With r²SCAN, we obtain for S substituting for Ni at the coincidence interface of Si-terminated NiSi2(111) with Ta-terminated WC-type TaN(0001) (interfacial solute density of one atom per 0.88 nm², 7:12 surface cells in coincidence at 10.9°, TaN side strained by -1% and -1%) (remark: not checked against measurements; an idealized interface, with no sites tried inside the TaN; the host has moments that may be an artifact; the conductor would break within itself first) a free-surface segregation energy from a substitutional site in bulk NiSi2 (negative if bound) (solute on the NiSi2 fracture surface) of -3.72 eV.